Computed values

| compound | space group | theory | result |
|---|---|---|---|
| tetragonal ScMgPd4Ga2 | P4/mmm | DFT (r2SCAN) | reflectance dip wavelength 440 nm; dip reflectivity R_dip 38 % |
| monoclinic La4NiSn2 | P21/m | DFT (r2SCAN) | DOS at the Fermi level (SOC included) 0.60 per eV per atom |
| hexagonal Sc3Rh2PdGa3 | P-62m | DFT (r2SCAN) | density of states at the Fermi level 0.60 per eV per atom |
| orthorhombic Ba4FeTaO8 | Cmmm | r²SCAN+U | valence-band separation Ev1 − Ev2 within the VBM spin channel 0.31 eV |
| tetragonal MgPd6Te | P4/mmm | DFT (r2SCAN) | CIE L* 82; color coordinate a* -1; b* (CIELAB color) 2; C* (CIELAB color) 3 |
| tetragonal Rb2PbCuF6 | I4/m | r²SCAN+U | electric field gradient (EFG) Vzz at rubidium nuclei -0.93 ×10²¹ V/m²; asymmetry parameter of the electric field gradient at Rb 0.00; abs(CQ) for Rb 3.00 MHz; highest-frequency Rb NQR line 1.50 MHz; electric field gradient (EFG) Vzz at lead nuclei -12.9 ×10²¹ V/m²; asymmetry parameter of the electric field gradient at Pb 0.02 |
| orthorhombic Ba3Al2GeSi | Imm2 | DFT (r2SCAN) | mean atomic volume 31.9 Å3/atom |
| rhombohedral Ni3TeO6 | R3 | r²SCAN+U | mean Ni Bader volume 8.9 Å³; mean Te Bader volume 8.7 Å³; mean O Bader volume 11.5 Å³ |
| CsRb2Ge2Cl7 | C2/m | r²SCAN+rVV10 shifted to the HSE06 gap | refractive index n (λ → ∞) 1.97; electronic part of the relative permittivity (εel) 3.88; index of refraction at 589 nm 2.14; Δn(λ → ∞) 0.065; optical anisotropy Δn (589 nm) 0.184; direct absorption onset at α = 1 μm⁻¹ 2.39 eV |
| monoclinic Ca2Ag3Zn2 | C2/m | DFT (r2SCAN) | electric field gradient (EFG) Vzz at calcium nuclei 0.98 ×10²¹ V/m²; asymmetry parameter of the electric field gradient at Ca 0.11; abs(CQ) for Ca 0.962 MHz; highest-frequency Ca NQR line 0.206 MHz; electric field gradient (EFG) Vzz at zinc nuclei 5.41 ×10²¹ V/m²; asymmetry parameter of the electric field gradient at Zn 0.08 |
| rhombohedral ScInTe2 | R-3m | hybrid DFT (HSE06) | computed bandgap energy 0.00 eV |
| Cs3NaNp2Te6 | C2/m | r²SCAN+rVV10 | number of electrons in occupied 5p states per Cs atom 6.0; occupied Cs 5p band center relative to the valence band maximum -8.35 eV; number of electrons in occupied 6d states per Np atom 2.3; number of electrons in occupied 5f states per Np atom 4.0; occupied Np 5f band center relative to the valence band maximum -0.75 eV; number of electrons in occupied 5s states per Te atom 1.7 |